{"formula": "indium gallium aluminum arsenide (In2Ga2AlAs5)", "sg": "Cm", "case": "In_As (q = 0) (site 2 of 5), 30-atom supercell, elemental reference states", "xc": "DFT-PBEsol", "remark": "doubtful", "formation energy [eV]": 2.1}
{"formula": "ordered W0.5Mo0.5Si2", "sg": "Cmme", "case": "V_W (q = 0), 36-atom supercell, elemental reference states", "xc": "DFT (r2SCAN)", "remark": "doubtful: it includes the strain energy of another functional's geometry", "formation energy [eV]": 3.6}
{"formula": "ClO3Rb", "sg": "R3m", "case": "V_Cl (q = 0), 35-atom supercell, elemental reference states", "xc": "SevenNet-0 (machine-learned potential)", "formation energy [eV]": 1.5}
{"formula": "MoO2S2W", "sg": "P-6m2", "case": "V_W (q = 0), 24-atom supercell, elemental reference states", "xc": "PBE+D3(BJ)", "formation energy [eV]": 5.8}
{"formula": "ordered Mo0.5W0.5S2", "sg": "P-6m2", "case": "V_Mo (q = 0), 24-atom supercell, elemental reference states", "xc": "PBE+D3(BJ)", "formation energy [eV]": 6.9}
{"formula": "fcc elemental silver", "case": "V_Ag (q = 0), 27-atom supercell, elemental reference states", "xc": "DFT-PBEsol", "formation energy [eV]": 1.1, "measured": "Ag (fcc, Fm-3m): vacancy formation energy 1.1 eV"}
{"formula": "MoSi2-type CuHf2", "sg": "I4/mmm", "case": "H_i (q = 0), -0.8% biaxial (001) strain, 27-atom supercell, Cu-rich conditions", "xc": "DFT-PBEsol", "formation energy [eV]": -0.5}
{"formula": "FeNiS2Sb2", "sg": "Pm", "case": "V_S (q = 0) (next to 1 Fe, 2 Ni and 1 Sb), 24-atom supercell, elemental reference states", "xc": "DFT-PBE", "remark": "doubtful", "formation energy [eV]": 2.1}
{"formula": "intermetallic Li2Ga", "sg": "Cmcm", "case": "V_Li (q = 0) (8-fold site), in the gallium-rich limit, using a cell of 36 atoms", "xc": "DFT (r2SCAN)", "formation energy [eV]": 0.2}
{"formula": "scandium gallium aluminum oxide (ScGaAl2O6)", "sg": "R3", "case": "V_Sc (q = 0), 40-atom supercell, elemental reference states", "xc": "SevenNet-0 (machine-learned potential)", "formation energy [eV]": 12.3}
{"formula": "Cd2HgTe3", "sg": "I-4m2", "case": "neutral Hg vacancy, 30-atom cell, from the pure elements", "xc": "DFT (LDA)", "formation energy [eV]": 1.8}
{"formula": "hcp Pd", "sg": "P63/mmc", "case": "neutral H interstitial, 36-atom cell, from the pure elements", "xc": "AM05", "remark": "doubtful: it includes the strain energy of another functional's geometry", "formation energy [eV]": -0.4}
{"formula": "defect chalcopyrite cadmium gallium selenide", "sg": "I-4", "case": "Ga_Cd (q = 0), biaxially strained by +3% in the (001) plane, supercell of 35 atoms, pure-element chemical potentials", "xc": "DFT (r2SCAN)", "remark": "doubtful: it includes the strain energy of another functional's geometry", "formation energy [eV]": 1.3}
{"formula": "alpha-cadmium indium selenide", "case": "F_i (q = 0), 28-atom supercell, elemental reference states", "xc": "PET-MAD-S 1.6 (machine-learned potential)", "formation energy [eV]": -2.2}
{"formula": "Hf3ZrO8", "sg": "Pmm2", "case": "neutral O vacancy (site 2 of 6), 24-atom cell, from the pure elements", "xc": "DFT (LDA)", "remark": "doubtful: it includes the strain energy of another functional's geometry", "formation energy [eV]": 7.2}
{"formula": "PtPdSi2", "sg": "P21/m", "case": "neutral Pd-on-Si antisite (site 2 of 2), under -3% of biaxial strain in the (010) plane (on the ordered crystal's own axes), 32-atom cell, from the pure elements", "xc": "DFT (r2SCAN)", "remark": "doubtful: it includes the strain energy of another functional's geometry", "formation energy [eV]": 1.0}